Calculated properties

Formula, System, Theory, Remark, Isotropic ²⁹Si hyperfine parameter A_iso [MHz], ²⁹Si dipolar hyperfine coupling T (A∥ = a_iso + 2T) [MHz]
silicon, "Sn–vacancy pair, charge 0, spin 1, about D3d symmetry, nucleus: Si with 4 Si at 2.36 to 2.39 Å, 3.92 Å from the atom with the most spin, mean of 6 alike", PBEsol on HSE06 geometries, the ground state is unsure; the isotropic part lacks core polarization, -3.57, -0.82